DFT results

Formula; Case; Method; Remark; Solution energy (taking up monoclinic ZrO2 and giving off rutile TiO2) [eV per Zr]; Change on doping in the vacuum-level step (face near the dopants minus far face) [eV]
isolated TiO2(101) slab of 6 cation layers cleaved from bulk anatase (I41/amd); 2×1 cell with bare faces: 1 Zr substituted for Ti, 39 Å² cell, dopant layer = outermost cation layer; r2SCAN+rVV10; not checked against measurements; 0.525; 0.15